DFT results

At the r²SCAN level, the Zr_Zn defect in zinc monoselenide shows a distance from the Zr atom to its nearest neighbour, Se (charge +1) of 2.61 Å, a displacement of the Zr atom from the lattice site (charge +1) of 0.08 Å, a distance from the Zr atom to its nearest neighbour, Se (charge 0) of 2.62 Å and a displacement of the Zr atom from the lattice site (charge 0) of 0.01 Å.